Simulation summary

[DFT (PBEsol)] Y3Fe2Cd in P4/mmm: calculated bandgap energy = 0.0 eV